Calculated properties

At the PBEsol level, a sheet of C (+1.2% biaxial strain in its plane) shows an avg. NN distance rNN of 1.438 Å, a thickness between the outermost atoms of 0.000 Å, a shortest C nearest-neighbour distance of 1.438 Å and a d_max from C to its first coordination shell of 1.438 Å.
According to PBE, Sr4Hf3O10 in I4/mmm, #139 (on the lattice of Sr4Ti3O10) has an avg. NN distance rNN of 2.115 Å and a mean Hf-site bond distance (CN = 6) of 1.990 Å.
According to PBE, TiWO5 in I4mm, #107 (on the lattice of HfWO5) has an avg. NN distance rNN of 1.904 Å and a mean Ti-site bond distance (CN = 5) of 1.986 Å.
According to PBE, SrCaCo2O4 in I4/mmm, #139 (+1.5% biaxial strain in the (110) plane, other dimensions held) has an avg. NN distance rNN of 2.092 Å, a shortest Ca nearest-neighbour distance of 2.587 Å and a d_max from Ca to its first coordination shell of 2.608 Å.
According to r2SCAN, GeSi5 in Cm (+2.4% biaxial strain in the (001) plane, other dimensions held) has an avg. NN distance rNN of 2.392 Å, a shortest Ge nearest-neighbour distance of 2.427 Å and a d_max from Ge to its first coordination shell of 2.462 Å.
According to r2SCAN, Li2BiVO6 in P4/m, #83 (on the lattice of Li2BiNbO6) has an avg. NN distance rNN of 2.032 Å and a mean V-site bond distance (CN = 6) of 1.923 Å.
According to PBEsol, TaNbP2 in P-6m2 (+2.25% biaxial strain in the (0001) plane, other dimensions held) has an avg. NN distance rNN of 2.554 Å, a shortest Nb nearest-neighbour distance of 2.554 Å and a d_max from Nb to its first coordination shell of 2.554 Å.
At the PBEsol level, TaNbCN in P63mc (+1.6% biaxial strain in the (0001) plane, other dimensions held) shows an avg. NN distance rNN of 2.202 Å, a shortest N nearest-neighbour distance of 2.292 Å and a d_max from N to its first coordination shell of 2.355 Å.
According to PBEsol, HfZr3O8 in Amm2 (+1.5% uniaxial strain along [100], other dimensions held) has an avg. NN distance rNN of 2.075 Å, a shortest Hf nearest-neighbour distance of 2.063 Å and a d_max from Hf to its first coordination shell of 2.073 Å.
According to PBE, SrNi2As2 in I4/mmm, #139 (on the lattice of SrCr2As2) has an avg. NN distance rNN of 2.581 Å and a mean Ni-site bond distance (CN = 8) of 2.579 Å.
According to PBE, Ta3NbC4 in Pmm2, #25 (on the lattice of Ta3NbN4) has an avg. NN distance rNN of 2.234 Å and a mean C-site bond distance (CN = 6) of 2.236 Å.
According to rev-vdW-DF2, WMo3O12 in Pm, #6 (+2.25% shear strain between [100] and [001]) has an avg. NN distance rNN of 1.778 Å, a shortest Mo nearest-neighbour distance of 1.680 Å and a d_max from Mo to its first coordination shell of 2.133 Å.
At the PBEsol level, a free-standing 2D crystal of ScSbSeTe2 (+1.2% biaxial strain in its plane) shows an avg. NN distance rNN of 2.875 Å, a thickness between the outermost atoms of 6.740 Å, a shortest Se nearest-neighbour distance of 2.860 Å and a d_max from Se to its first coordination shell of 3.028 Å.
According to PBE, CaMgCuS3 in P-6, #174 (+3% uniaxial strain along [0001], other dimensions held) has an avg. NN distance rNN of 2.413 Å, a shortest Cu nearest-neighbour distance of 2.230 Å and a d_max from Cu to its first coordination shell of 2.230 Å.
According to r2SCAN, ThTi2O6 in C2/c, #15 (+1% uniaxial strain along [010], other dimensions held) has an avg. NN distance rNN of 1.962 Å, a shortest Ti nearest-neighbour distance of 1.868 Å and a d_max from Ti to its first coordination shell of 2.030 Å.
At the r2SCAN level, BaSb2 in P21/m (+3% biaxial strain in the (001) plane, other dimensions held) shows an avg. NN distance rNN of 3.153 Å, a shortest Sb nearest-neighbour distance of 2.931 Å and a d_max from Sb to its first coordination shell of 2.957 Å.
At the PBE level, a free-standing 2D crystal of CdNiTiTe4 (+0.5% biaxial strain in its plane) shows an avg. NN distance rNN of 2.757 Å, a thickness between the outermost atoms of 10.68 Å, a shortest Ti nearest-neighbour distance of 2.760 Å and a d_max from Ti to its first coordination shell of 2.890 Å.
According to PBEsol, Ag3Cu3Sn2 in Pmm2, #25 (+2% biaxial strain in the (001) plane, other dimensions held) has an avg. NN distance rNN of 2.748 Å, a shortest Ag nearest-neighbour distance of 2.741 Å and a d_max from Ag to its first coordination shell of 3.074 Å.
According to PBEsol, Hg2SnSe2Te in Imm2, #44 (on the lattice of Pb2SnSe2Te) has an avg. NN distance rNN of 2.918 Å and a mean Hg-site bond distance (CN = 6) of 3.106 Å.
At the PBEsol level, Sc2Hf5ZrN2 in Amm2 (-2.25% biaxial strain in the (100) plane, other dimensions held) shows an avg. NN distance rNN of 2.329 Å, a shortest Hf nearest-neighbour distance of 2.140 Å and a d_max from Hf to its first coordination shell of 2.354 Å.
According to PBE, TiSiO4 in Cmmm, #65 (on the lattice of GeSiO4) has an avg. NN distance rNN of 1.804 Å and a mean Ti-site bond distance (CN = 6) of 1.925 Å.
According to PBE+D3(BJ), 3R-MoSSe (+2% uniaxial strain along [11-20], other dimensions held) has an avg. NN distance rNN of 2.443 Å, a shortest S nearest-neighbour distance of 2.402 Å and a d_max from S to its first coordination shell of 2.416 Å.
At the r2SCAN level, KCu2TaSe4 in Ama2, #40 (+2% biaxial strain in the (010) plane, other dimensions held) shows an avg. NN distance rNN of 2.561 Å, a shortest K nearest-neighbour distance of 3.480 Å and a d_max from K to its first coordination shell of 3.980 Å.
At the PBEsol level, Ti2Nb2MoN5 in Cm (+3.6% biaxial strain in the (001) plane, other dimensions held) shows an avg. NN distance rNN of 2.127 Å, a shortest Ti nearest-neighbour distance of 2.086 Å and a d_max from Ti to its first coordination shell of 2.257 Å.